SnPtS$_{4}$ in P$\bar{3}$m1, +2% biaxial strain in (0001), no Poisson relaxation by HSE06 → computed energy band gap 1.17 eV
titanium bismuth iron oxide TiBiFe2O6 in No. 146, uniaxially strained by -2.4% along [0001], zero transverse strain by PBEsol → computed energy band gap 0.00 eV
Nb$_{4}$TaN$_{5}$ in I4/mmm by LDA → computed energy band gap 0.00 eV
Ba4Y2ScAlSe10 in Cm by optB88-vdW → computed energy band gap 1.64 eV
B2 NiAl in Pm$\bar{3}$m, +1.5% biaxial strain in (111), no Poisson relaxation by PBEsol → computed energy band gap 0.00 eV [measured: unstrained NiAl (CsCl structure, Pm-3m): band gap 0 eV (metallic, no gap)]
Pb$_{2}$Zr$_{2}$N$_{3}$F$_{3}$ in Pmmm, at 10 GPa by HSE06 → computed energy band gap 0.19 eV
B2 CoFe in Pm$\bar{3}$m, -3.6% biaxial strain in (001), no Poisson relaxation by PBE → computed energy band gap 0.00 eV [measured: unstrained CoFe (phase not stated): band gap 0 eV (metallic, no gap)]
TaRu2 in Fd-3m by LDA → computed energy band gap 0.00 eV